crystal  space group  theory  result
Sr2ErRuO6 double perovskite  -  r²SCAN  average phonon frequency of the Sr atoms 126 cm^-1; average phonon frequency of the Er atoms 150 cm^-1; average phonon frequency of the Ru atoms 272 cm^-1; average phonon frequency of the O atoms 396 cm^-1
Tb6OsI10  P-1  r2SCAN+rVV10  average phonon frequency of the Tb atoms 100 cm^-1; average phonon frequency of the Os atoms 141 cm^-1; average phonon frequency of the I atoms 78 cm^-1
In2(CN2)3  R-3c  r²SCAN  average phonon frequency of the In atoms 153 cm^-1; average phonon frequency of the C atoms 866 cm^-1; average phonon frequency of the N atoms 593 cm^-1
PbTe2  Pa-3  r2SCAN+rVV10  average phonon frequency of the Pb atoms 57 cm^-1; average phonon frequency of the Te atoms 85 cm^-1
CsYSe4  P4/nbm  r2SCAN+rVV10  average phonon frequency of the Cs atoms 59 cm^-1; average phonon frequency of the Y atoms 145 cm^-1; average phonon frequency of the Se atoms 137 cm^-1
ScAlWO6  P-31c  r²SCAN  average phonon frequency of the Sc atoms 243 cm^-1; average phonon frequency of the Al atoms 407 cm^-1; average phonon frequency of the W atoms 186 cm^-1; average phonon frequency of the O atoms 482 cm^-1
Ga2MoO6  P42/mnm  r²SCAN  average phonon frequency of the Ga atoms 213 cm^-1; average phonon frequency of the Mo atoms 254 cm^-1; average phonon frequency of the O atoms 458 cm^-1
Cs3Er2Br9  R-3c  r2SCAN+rVV10  average phonon frequency of the Cs atoms 47 cm^-1; average phonon frequency of the Er atoms 110 cm^-1; average phonon frequency of the Br atoms 96 cm^-1
SrBi3CuS6  Pmc21  r²SCAN  average phonon frequency of the Sr atoms 109 cm^-1; average phonon frequency of the Bi atoms 72 cm^-1; average phonon frequency of the Cu atoms 102 cm^-1; average phonon frequency of the S atoms 210 cm^-1
Li2Ti3O7  P21/m  r²SCAN  average phonon frequency of the Li atoms 362 cm^-1; average phonon frequency of the Ti atoms 327 cm^-1; average phonon frequency of the O atoms 440 cm^-1
SrFe3(P2O7)2  P21/c  r2SCAN+U  average phonon frequency of the Sr atoms 119 cm^-1; average phonon frequency of the Fe atoms 200 cm^-1; average phonon frequency of the P atoms 642 cm^-1; average phonon frequency of the O atoms 519 cm^-1
Sr2MgBi2  Cmc21  r2SCAN+rVV10  average phonon frequency of the Sr atoms 100 cm^-1; average phonon frequency of the Mg atoms 203 cm^-1; average phonon frequency of the Bi atoms 71 cm^-1